Computed values

With r2SCAN + T-matrix and Boltzmann transport, we obtain for an aluminum interstitial in c-BN (defects of charge +1 at 1 × 10²⁰ cm⁻³, no scattering by free electrons or holes) (remark: this method missed its lab check on dopants that give free carriers; the defect's scattering is probably a little low) an average defect scattering rate of 3 THz phonons from the force-constant difference alone of 4.4 ns⁻¹, an average defect scattering rate of 4 THz phonons from the force-constant difference alone of 24 ns⁻¹, an average defect scattering rate of 6 THz phonons from the force-constant difference alone of 480 ns⁻¹, an average defect scattering rate of 8 THz phonons from the force-constant difference alone of 290 ns⁻¹, an average defect scattering rate of 12 THz phonons from the force-constant difference alone of 160 ns⁻¹ and an average defect scattering rate of 16 THz phonons from the force-constant difference alone of 210 ns⁻¹. Calculations on W on Zn's site in ZnInGaO4 [R3m] (ordered model, charge +4, no free-carrier scattering, 1e20 defects/cm³) with HSE06 (partly with r2SCAN force constants) + T-matrix and Boltzmann transport (remark: the same calculation in r2SCAN missed its lab check on dopants that give free carriers; the defect's scattering is probably a little low; the real, disordered material conducts heat much less well) yield an average defect scattering rate of 0.5 THz phonons from the force-constant difference alone of 0.067 ns⁻¹ and an average defect scattering rate of 1 THz phonons from the force-constant difference alone of 1.3 ns⁻¹. With r2SCAN + T-matrix and Boltzmann transport, we obtain for tantalum substituting for aluminum in wurtzite AlN [P63mc, no. 186] (net charge +1, 1 unpaired e⁻, 1E20 defects/cc, free-carrier scattering omitted) (remark: this method missed its lab check on dopants that give free carriers; the defect's scattering is probably a little low; leaves out scattering by the defect's spin or reorientation; the force constants are rough) an average defect scattering rate of 2 THz phonons from the force-constant difference alone of 1.3 ns⁻¹, an average defect scattering rate of 3 THz phonons from the force-constant difference alone of 9.3 ns⁻¹, an average defect scattering rate of 4 THz phonons from the force-constant difference alone of 69 ns⁻¹, an average defect scattering rate of 6 THz phonons from the force-constant difference alone of 130 ns⁻¹, an average defect scattering rate of 8 THz phonons from the force-constant difference alone of 84 ns⁻¹ and an average defect scattering rate of 12 THz phonons from the force-constant difference alone of 65 ns⁻¹. Calculations on a boron interstitial in diamond cubic Si [Fd-3m, no. 227] (defects of charge -1 at 1 × 10²⁰ cm⁻³, no scattering by free electrons or holes) with HSE06 (partly with r2SCAN force constants) + T-matrix and Boltzmann transport (remark: the same calculation in r2SCAN missed its lab check on dopants that give free carriers; rough, as its electronic state depends on the k-points) yield an average defect scattering rate of 1 THz phonons from the force-constant difference alone of 0.29 ns⁻¹, an average defect scattering rate of 1.5 THz phonons from the force-constant difference alone of 1.8 ns⁻¹, an average defect scattering rate of 2 THz phonons from the force-constant difference alone of 8.1 ns⁻¹, an average defect scattering rate of 3 THz phonons from the force-constant difference alone of 120 ns⁻¹, an average defect scattering rate of 4 THz phonons from the force-constant difference alone of 140 ns⁻¹ and an average defect scattering rate of 6 THz phonons from the force-constant difference alone of 120 ns⁻¹.